DFT results

At the r2SCAN-D4//PBE0-D3(BJ) level, the gas-phase reaction AlMe3(SMe2) → AlMe3 + Me2S (remark: this method missed its lab check) shows a bond strength as the dissociation enthalpy at T = 298 K of 75.5 kJ/mol.